CoAl₆, thin (100)-oriented layer, parent-cubic {310} orientation, with a thickness of about 9 Å by revPBE => work function 4.1 eV
PtGa, thin (001)-oriented layer, around 8 angstroms thick, outermost platinum swapped out for cobalt by r²SCAN (remark: doubtful) => work function 4.7 eV
WC, thin (11-20)-oriented layer, ~9 Å thick by r²SCAN => work function 4.5 eV
B27 FeB(001) surface, 7.9 Å thick by GGA-PBEsol => work function 4.8 eV; vs experimental value: FeB (Pnma): work function 3.6 eV
hcp Ag(0001) surface [P6₃/mmc], 9.5 Å thick by r²SCAN => work function 4.5 eV; vs experimental value: Ag (Fm-3m): work function 4.64 eV
Pd₂Au₃Ag(100) surface [C2/m], 9.3 Å thick by GGA-PBEsol (remark: doubtful) => work function 5.2 eV
TiMoCu₂(010) surface [Pmn2₁], 9.6 Å thick by GGA-PBE => work function 4.1 eV
ZrTaS₂Se₂ [Pm], 2D form, 1-layer slab by rev-vdW-DF2 (remark: doubtful) => work function 5.3 eV
NbP(110) surface [I4₁md], 8.2 Å thick by GGA-PBE => work function 4.1 eV
Ti₂CoCuSb₂(11-20) surface [R3m], 4.2 Å thick by r²SCAN => work function 4.3 eV
CaNi₂Si₂(100) surface [I4/mmm], 8.0 Å thick by GGA-PBE => work function 4.1 eV
ordered Hf₀.₂₅Ti₀.₇₅(110) surface [P4/mmm], 4.2 Å thick by LDA => work function 3.6 eV